Calculated properties

At the vdW-DF3-opt2 level, a neutral gold-site vacancy (V_Au) in orthorhombic LaAuSTe [Pbcm] (32-atom cell, μ_i = μ_i(pure element)) (remark: doubtful: it includes the strain energy of another functional's geometry) shows a formation energy of 0.54 eV.
At the SG4 level, a neutral molybdenum-site vacancy (V_Mo) (3-fold site) in hexagonal TaMoC2 [P-6] (36-atom cell, μ_i = μ_i(pure element)) shows a formation energy of 4.47 eV.
According to r2SCAN+rVV10+SOC, a neutral selenium-site vacancy (V_Se) (site 1 of 2) in orthorhombic ordered ZnSe0.75Te0.25 [Pmm2] (32-atom cell, μ_i = μ_i(pure element)) has a formation energy of 2.74 eV.
According to r²SCAN, a neutral oxygen-site vacancy (V_O) in cubic YAgPd6O8 [Pm-3] (32-atom cell, μ_i = μ_i(pure element)) has a formation energy of 2.90 eV.